Simulation summary

We ran PET-OMat-S (machine-learned potential) on Heusler SnFe2Ti (space group #225) and found that its bulk modulus is 174 GPa.